First-principles data

Calculations on Fe₃Mn₄LiO₁₂ in Im-3 with r2SCAN meta-GGA yield a maximum atom-resolved spin moment of 4.010 μB. With WC, we obtain for ordered Hf₀.₂₅Zr₀.₇₅O₂ in Amm2 (under 5 GPa) (remark: doubtful) a m_h* (harmonic average over directions) of 1.624 m_0.